Compound & Space group & Case & Functional & Remark & Result \\
\hline
lanthanum gold boride LaAu$_{3}$B & Pm$\bar{3}$m & - & r²SCAN & - & DOS within ~0.2 eV of E$_{F}$ 0.421 states/eV per atom \\
potassium zinc bismuth antimonide K$_{4}$ZnBiSb & R3m & - & r²SCAN+D3(BJ) & - & theoretical bandgap energy 1.11 eV \\
ordered NaSn$_{0.5}$Ge$_{0.5}$Te$_{2}$ & Fmm2 & - & PET-OMat-S (machine-learned potential) & without LO-TO splitting & highest phonon wavenumber at q = 0 (without LO–TO splitting) 210 cm^-1 \\
niobium silicide NbSi & Cmcm & on the lattice of ZrSi & HSE & - & DOS within ~0.2 eV of E$_{F}$ 0.467 states/eV per atom; mean magnitude of the group velocity on the Fermi surface 6.006 10⁵ m/s \\